First-principles data

| formula | symmetry | theory | theoretical onset above band gap [eV] | onset of direct absorption at 10 per μm [eV] | direct absorption at 589 nm [per μm] | efficiency of an ideal solar cell 0.5 μm thick by direct absorption [%] |
|---|---|---|---|---|---|---|
| Ag2CuBrCl2 | Cmc21 | r²SCAN+rVV10 shifted to the HSE06 gap | 0.14 | 3.38 | 0.00 | 12.3 |
| trigonal In₃Tl₆Br₁₄ | P3, #143 | r²SCAN+rVV10 shifted to the HSE06 gap | 0.04 | 3.60 | 0.42 | 7.1 |
| Pa3IBr7 | P3m1 | r²SCAN+rVV10 shifted to the HSE06 gap | 0.31 | 1.09 | 27 | 17.7 |
| tetragonal ordered Cs₀.₅Na₀.₅MgP | P4mm, #99 | r²SCAN+rVV10 shifted to the HSE06 gap | 0.11 | 2.62 | 2.6 | 22.1 |